formula & case & method & minimum adsorbate–surface C–Ir distance [Å] & C–H bond length in the adsorbate [Å] \\
\hline
adsorbed CH$_{2}$ on Ir(111) bearing 1.9 preadsorbed 1,1,1,5,5,5-hexafluoroacetylacetonate (hfac) groups per nm² & 1.61 nm² cell, hfac: hexafluoroacetylacetonate & rev-vdW-DF2 & 2.07 & 1.10 \\